PBE+D3(BJ) run on Zn2PI [P3m1] finished: unit-cell parameter a = 4.041 Å, unit-cell edge length c = 7.126 Å, density ρ = 4.756 g/cm³, mean nearest-neighbour (NN) spacing = 2.407 Å, mean nearest-neighbour (NN) distance of iodine for a coordination number of 3 = 2.776 Å
PBE+D3(BJ) run on tin sulfide SnS2, ultrathin sheet, 2L, parallel, top-layer S over bottom-layer Sn finished: unit-cell parameter a = 3.659 Å, mean nearest-neighbour (NN) spacing = 2.579 Å, thickness between the outermost atoms = 8.904 Å, centre-to-centre interlayer spacing = 5.943 Å
r2SCAN+D3(BJ) run on cadmium bromide CdBr2, ultrathin sheet finished: unit-cell parameter a = 3.986 Å, mean nearest-neighbour (NN) spacing = 2.787 Å, thickness between the outermost atoms = 3.143 Å
rev-vdW-DF2 run on tungsten selenide WSe2, ultrathin sheet, bilayer, 180° twist, Se above a hollow site finished: unit-cell parameter a = 3.302 Å, mean nearest-neighbour (NN) spacing = 2.543 Å, thickness between the outermost atoms = 10.07 Å, centre-to-centre interlayer spacing = 6.703 Å